Calculated properties

Compound, System, Functional, Result
aqueous-phase [CrCl3(H2O)3], "octahedral, S = 3/2", ωB97M-V/SMD//B3LYP-D4 with no outer waters, lowest Wiberg index of any chromium–chlorine bond 0.52; largest Cr–Cl Wiberg bond order 0.61; smallest WBI between Cr and a coordinated water molecule 0.26; highest Wiberg bond index (WBI) between Cr and a coordinated water molecule 0.32
[CrCl4(H2O)2]- (solvent: water), "octahedral, S = 3/2", ωB97M-V/SMD//B3LYP-D4 with no outer waters, lowest Wiberg index of any chromium–chlorine bond 0.49; largest Cr–Cl Wiberg bond order 0.59; Wiberg bond order between Cr and coordinated water 0.25